Computed values

Fe [Im-3m], cleavage through a sheet of Cu on Fe sites in the (110) plane, 4.55 Cu per nm² or 1 per 4 primitive cells of the plane, neutral cell, cut between atomic planes 1.97 Å apart by DFT (PBEsol) -> maximum local magnetic moment at a rigid opening of 0.25 Å 2.36 μB, maximum local magnetic moment at a rigid opening of 0.45 Å 2.47 μB, maximum local magnetic moment at a rigid opening of 0.55 Å 2.52 μB, maximum local magnetic moment at a rigid opening of 0.65 Å 2.56 μB, maximum local magnetic moment at a rigid opening of 0.9 Å 2.62 μB, maximum local magnetic moment at a rigid opening of 1.4 Å 2.66 μB
Ru [P6_3/mmc, #194], free-standing (11-20) slab, 0.68 nm thick,, 5 atomic layers by RPBE on rescaled r²SCAN geometries (remark: functionals differ widely on its moments) -> largest atomic moment, m_max 0.32 μB, lowest site magnetic moment (largest moment taken as positive) 0.01 μB, sum of local magnetic moments per 10-atom cell 1.38 μB
Mo [Im-3m, #229], free-standing (100) slab, 1.1 nm thick,, 7 atomic layers, with 10.1 N atoms/nm² adsorbed in an ordered layer on the top face by RPBE on rescaled r²SCAN geometries -> largest atomic moment, m_max 0.33 μB, lowest site magnetic moment (largest moment taken as positive) -0.02 μB, sum of local magnetic moments per 8-atom cell 0.34 μB
ZrN (zirconium nitride) [Fm-3m, #225], free-standing (111) slab, 0.66 nm thick,, 5 atomic layers, both faces Zr-terminated by PBEsol on rescaled r²SCAN geometries -> largest atomic moment, m_max 0.41 μB, lowest site magnetic moment (largest moment taken as positive) -0.03 μB, sum of local magnetic moments per 5-atom cell 0.79 μB
RuSi [Pm-3m], free-standing 0.43 nm diameter [111] nanowire, 6 atoms per repeat, as Ru3Si3 by RPBE on rescaled r²SCAN geometries -> largest atomic moment, m_max 0.52 μB, lowest site magnetic moment (largest moment taken as positive) -0.03 μB, sum of local magnetic moments per 6-atom cell 1.47 μB
Ta [Im-3m, #229], free-standing (111) slab, 0.67 nm thick,, 7 atomic layers by r2SCAN meta-GGA (remark: magnetic here, unlike the bulk, perhaps spuriously; functionals differ widely on its moments) -> largest atomic moment, m_max 0.42 μB, lowest site magnetic moment (largest moment taken as positive) -0.21 μB, sum of local magnetic moments per 7-atom cell 1.01 μB
CoSi (cobalt silicide) [P2_13, #198], free-standing (100) slab, 1.1 nm thick,, 20 atomic layers, both faces Co/Si-terminated and cut 1.32 Å above the next Co/Si layer by RPBE on rescaled r²SCAN geometries (remark: functionals differ widely on its moments) -> largest atomic moment, m_max 0.84 μB, lowest site magnetic moment (largest moment taken as positive) -0.81 μB, sum of local magnetic moments per 20-atom cell 0.24 μB
Si [Fd-3m, #227], brittle cleavage along a (111) sheet of Te solutes occupying Si lattice sites, 1.95 Te per nm² or 1 per 4 primitive cells of the plane, neutral cell, cut between atomic planes 2.36 Å apart by r2SCAN meta-GGA -> maximum local magnetic moment at a rigid opening of 0.65 Å 0.14 μB, maximum local magnetic moment at a rigid opening of 0.9 Å 0.19 μB, maximum local magnetic moment at a rigid opening of 1.4 Å 0.23 μB, maximum local magnetic moment at a rigid opening of 2.2 Å 0.25 μB, largest magnetic moment on any atom after complete rigid separation 0.26 μB
TaN [P-6m2], free-standing 0.73 nm diameter [10-10] nanowire, 20 atoms per repeat, as Ta10N10 by RPBE on rescaled r²SCAN geometries -> largest atomic moment, m_max 0.33 μB, lowest site magnetic moment (largest moment taken as positive) -0.06 μB, sum of local magnetic moments per 20-atom cell 1.00 μB
RhSi (rhodium silicide) [Pnma, #62], free-standing (001) slab, 0.32 nm thick,, 4 atomic layers, both faces Si-terminated and cut 0.93 Å above the next Rh layer by RPBE on rescaled r²SCAN geometries (remark: the relaxation wasn't fully converged; functionals differ widely on its moments) -> largest atomic moment, m_max 0.20 μB, lowest site magnetic moment (largest moment taken as positive) 0.07 μB, sum of local magnetic moments per 4-atom cell 0.54 μB
Co [P6_3/mmc, #194], brittle cleavage along a (0001) sheet of Ni solutes occupying Co lattice sites, 4.78 Ni per nm² or 1 per 4 primitive cells of the plane, neutral cell, cut between atomic planes 1.98 Å apart by DFT (PBEsol) -> maximum local magnetic moment at a rigid opening of 0.25 Å 1.72 μB, maximum local magnetic moment at a rigid opening of 0.45 Å 1.74 μB, maximum local magnetic moment at a rigid opening of 0.53 Å 1.75 μB, maximum local magnetic moment at a rigid opening of 0.65 Å 1.76 μB, maximum local magnetic moment at a rigid opening of 0.9 Å 1.77 μB, maximum local magnetic moment at a rigid opening of 1.4 Å 1.78 μB
TaAs (tantalum arsenide) [I4_1md, #109], isolated [100] wire in vacuum, 1.24 nm in diameter,, 24 atoms per repeat, as Ta12As12 by PBEsol on rescaled r²SCAN geometries (remark: partly reconstructed from the ideal cut; its moments gain little, and may vanish with more k-points) -> largest atomic moment, m_max 0.13 μB, lowest site magnetic moment (largest moment taken as positive) 0.00 μB, sum of local magnetic moments per 24-atom cell 0.37 μB